{"compound": "surface-bound CNH2 on (001)-oriented, Mo/N-terminated beta-phase Mo2N", "method": "rev-vdW-DF2", "shortest C–Mo bond length between adsorbate and surface [Å]": 2.16, "shortest N–Mo bond length between adsorbate and surface [Å]": 2.25, "C–N bond distance in the adsorbate [Å]": 1.46, "N–H bond distance in the adsorbate [Å]": 1.02}
{"compound": "CH3C(CH)CH/Mo(110)", "method": "rev-vdW-DF2", "shortest C–Mo bond length between adsorbate and surface [Å]": 2.17, "r_max(C–H), adsorbate-internal bonds [Å]": 1.13, "d_max(C-C) within the adsorbate [Å]": 1.51}